First-principles data

With HSE06 hybrid DFT, we obtain for RbTmSeS [R3m, #160] (remark: 4f levels left out) a theoretical minimum direct energy gap of 3.76 eV. With r2SCAN+rVV10, we obtain for SrHgNpBr6 (strontium mercury neptunium bromide) [P312, #149] an average atomic basin volume of strontium from Bader analysis of 20.0 Å^3, an average atomic basin volume of mercury from Bader analysis of 41.7 Å^3, an average atomic basin volume of neptunium from Bader analysis of 19.8 Å^3 and an average atomic basin volume of bromine from Bader analysis of 42.6 Å^3. With r2SCAN+rVV10, we obtain for GdThTe4 [Imm2] an average Gd Bader charge of 1.69 e, an average Th Bader charge of 1.95 e and an average Te Bader charge of -0.91 e. Calculations on Sr2SnIrO6 [P21/c] with r2SCAN meta-GGA yield a shear modulus of elasticity of 70.4 GPa, a modulus of elasticity of 186 GPa, a Poisson ratio of 0.32, a mass density of 7.54 g/cm³, a bulk modulus (K) of 173 GPa and a universal anisotropy index A^U of 0.18. Calculations on NaSbF4 (sodium tetrafluoroantimonate) [P2_1/c, #14] with r2SCAN+rVV10 yield a Vzz(Na) of -0.54 ×10²¹ V/m², a quadrupole asymmetry parameter for sodium of 0.30, an abs(CQ) for Na of 1.35 MHz, a highest ν_NQR(Na) of 0.684 MHz, a Vzz(Sb) of -33.2 ×10²¹ V/m² and a quadrupole asymmetry parameter for antimony of 0.33. With r2SCAN meta-GGA, we obtain for intermetallic MgPd4In3 [I4/mmm, #139] an imaginary part of the dielectric constant due to interband transitions at 0.5 eV of 25, an imaginary part of the dielectric constant due to interband transitions at 0.75 eV of 7.6, an imaginary part of the dielectric constant due to interband transitions at 1 eV of 3.2, an imaginary part of the dielectric constant due to interband transitions at 1.25 eV of 1.8, an imaginary part of the dielectric constant due to interband transitions at 1.5 eV of 1.3 and an imaginary part of the dielectric constant due to interband transitions at 2 eV of 2.7. With r2SCAN+U+rVV10, we obtain for FeCr2O8(NO2) [C2/m, #12] an antiferromagnetic transition temperature of 9.1 K, a mean-field estimate of the ordering temperature of 24 K, a Curie-Weiss temperature θCW of -30 K, a spin wave (SW) bandwidth WSW of 2.8 meV and a maximum magnon velocity v_max of 1.8 km/s. With r2SCAN meta-GGA, we obtain for intermetallic Sc3Cr2Mn7 [C2, #5] a maximum spin moment within an atomic sphere of 3.55 Bohr magnetons.